Calculated properties

| compound | symmetry | method | result |
|---|---|---|---|
| AgAlS₂ | P3m1 | r²SCAN | mean Bader effective charge QB of Ag 0.44 e; mean Bader effective charge QB of Al 2.36 e; mean Bader effective charge QB of S -1.40 e |
| RhIr₂Ga₄ | I4/mmm | r²SCAN | mean Bader effective charge QB of Rh -0.70 e; mean Bader effective charge QB of Ir -1.06 e; mean Bader effective charge QB of Ga 0.71 e |
| NbOTe₄Cl₄ | P1̄ | r2SCAN+rVV10 | mean Bader effective charge QB of Nb 2.60 e; mean Bader effective charge QB of O -1.05 e; mean Bader effective charge QB of Te 0.22 e; mean Bader effective charge QB of Cl -0.60 e |
| beta-ZrNiH | Cmcm | r²SCAN | mean Bader effective charge QB of Zr 1.63 e; mean Bader effective charge QB of Ni -0.97 e; mean Bader effective charge QB of H -0.66 e |
| CaCdPb | P6̄2m | r²SCAN | mean Bader effective charge QB of Ca 1.38 e; mean Bader effective charge QB of Cd -0.14 e; mean Bader effective charge QB of Pb -1.24 e |
| AlSbSeCl4 | I-4 | r2SCAN+rVV10 | mean Bader effective charge QB of Al 2.46 e; mean Bader effective charge QB of Sb 1.25 e; mean Bader effective charge QB of Se -0.54 e; mean Bader effective charge QB of Cl -0.79 e |
| LaMgGeH | P4/nmm | r²SCAN | mean Bader effective charge QB of La 1.61 e; mean Bader effective charge QB of Mg 1.50 e; mean Bader effective charge QB of Ge -2.44 e; mean Bader effective charge QB of H -0.67 e |
| Ce₃Sb₂N₂ | C2/m | r²SCAN | mean Bader effective charge QB of Ce 1.78 e; mean Bader effective charge QB of Sb -1.16 e; mean Bader effective charge QB of N -1.51 e |
| Sc₇Ag₂Te₂ | Imm2 | r²SCAN | mean Bader effective charge QB of Sc 1.30 e; mean Bader effective charge QB of Ag -2.77 e; mean Bader effective charge QB of Te -1.77 e |
| AgF | Pmmn | r²SCAN | mean Bader effective charge QB of Ag 0.74 e; mean Bader effective charge QB of F -0.74 e |
| HfNb₃Ga₂C₂ | P3m1 | r²SCAN | mean Bader effective charge QB of Hf 1.61 e; mean Bader effective charge QB of Nb 1.28 e; mean Bader effective charge QB of Ga -0.78 e; mean Bader effective charge QB of C -1.95 e |
| AgAl₅Po₈ | C2 | r2SCAN+rVV10 | mean Bader effective charge QB of Ag 0.02 e; mean Bader effective charge QB of Al 1.72 e; mean Bader effective charge QB of Po -1.08 e |
| Ir4ZnAl3 | Pmmm | r²SCAN | mean Bader effective charge QB of Ir -1.87 e; mean Bader effective charge QB of Zn 0.63 e; mean Bader effective charge QB of Al 2.28 e |
| La8SbAs3Te4 | R-3m | r2SCAN+rVV10 | mean Bader effective charge QB of La 1.58 e; mean Bader effective charge QB of Sb -1.70 e; mean Bader effective charge QB of As -1.82 e; mean Bader effective charge QB of Te -1.37 e |
| InAsS3 | Cmc21 | r2SCAN+rVV10 | mean Bader effective charge QB of In 1.40 e; mean Bader effective charge QB of As 0.90 e; mean Bader effective charge QB of S -0.77 e |
| V₂Ru₅P | Pbam | r²SCAN | mean Bader effective charge QB of V 1.21 e; mean Bader effective charge QB of Ru -0.42 e; mean Bader effective charge QB of P -0.29 e |
| C2H8Cl2CoN4S2 | Cc | r2SCAN+rVV10 | mean Bader effective charge QB of Co 1.04 e; mean Bader effective charge QB of C 1.05 e; mean Bader effective charge QB of N -1.30 e; mean Bader effective charge QB of H 0.48 e; mean Bader effective charge QB of S -0.18 e; mean Bader effective charge QB of Cl -0.68 e |
| CaRh₃GeSi | P6̄m2 | r²SCAN | mean Bader effective charge QB of Ca 1.46 e; mean Bader effective charge QB of Rh -0.77 e; mean Bader effective charge QB of Ge 0.21 e; mean Bader effective charge QB of Si 0.65 e |
| PtCu5Au4 | P4/mmm | r²SCAN | mean Bader effective charge QB of Pt -0.46 e; mean Bader effective charge QB of Cu 0.37 e; mean Bader effective charge QB of Au -0.34 e |
| LaMgIrGe₂ | I4̄m2 | r²SCAN | mean Bader effective charge QB of La 1.50 e; mean Bader effective charge QB of Mg 1.60 e; mean Bader effective charge QB of Ir -1.39 e; mean Bader effective charge QB of Ge -0.85 e |
| Ba₃YGa₂O₈ | C2/m | r²SCAN | mean Bader effective charge QB of Ba 1.59 e; mean Bader effective charge QB of Y 2.22 e; mean Bader effective charge QB of Ga 1.86 e; mean Bader effective charge QB of O -1.34 e |
| Eu₂Zn₂P₃ | C2/m | r²SCAN | mean Bader effective charge QB of Eu 1.38 e; mean Bader effective charge QB of Zn 0.54 e; mean Bader effective charge QB of P -1.28 e |
| TlFeMo₂O₈ | Pnma | r2SCAN+U | mean Bader effective charge QB of Tl 0.85 e; mean Bader effective charge QB of Fe 2.05 e; mean Bader effective charge QB of Mo 2.77 e; mean Bader effective charge QB of O -1.06 e |
| Ca₂YBiO₆ | R3 | r²SCAN | mean Bader effective charge QB of Ca 1.60 e; mean Bader effective charge QB of Y 2.23 e; mean Bader effective charge QB of Bi 2.58 e; mean Bader effective charge QB of O -1.33 e |
| Sr₃Ni₄Al₂ | C2/m | r²SCAN | mean Bader effective charge QB of Sr 1.27 e; mean Bader effective charge QB of Ni -1.48 e; mean Bader effective charge QB of Al 1.07 e |
| Zr₆MoZn₅ | Cmmm | r²SCAN | mean Bader effective charge QB of Zr 1.15 e; mean Bader effective charge QB of Mo -1.45 e; mean Bader effective charge QB of Zn -1.09 e |
| Sc₃ZrAg₂ | P4/mmm | r²SCAN | mean Bader effective charge QB of Sc 1.36 e; mean Bader effective charge QB of Zr -0.95 e; mean Bader effective charge QB of Ag -1.56 e |
| Tl3MnCl7 | P4/mbm | r2SCAN+U+rVV10 | mean Bader effective charge QB of Tl 0.81 e; mean Bader effective charge QB of Mn 1.64 e; mean Bader effective charge QB of Cl -0.58 e |
| Nb₂SiSe₄ | P2₁/c | r2SCAN+rVV10 | mean Bader effective charge QB of Nb 1.31 e; mean Bader effective charge QB of Si 0.41 e; mean Bader effective charge QB of Se -0.76 e |
| BaIn(BF₄)F₂ | P1 | r²SCAN | mean Bader effective charge QB of Ba 1.75 e; mean Bader effective charge QB of In 0.90 e; mean Bader effective charge QB of B 2.52 e; mean Bader effective charge QB of F -0.86 e |
| AuSn | Fm3̄m | r²SCAN | mean Bader effective charge QB of Au -0.77 e; mean Bader effective charge QB of Sn 0.77 e |
| Rb₃Mg₂H₇ | I4/mmm | r²SCAN | mean Bader effective charge QB of Rb 0.77 e; mean Bader effective charge QB of Mg 1.65 e; mean Bader effective charge QB of H -0.80 e |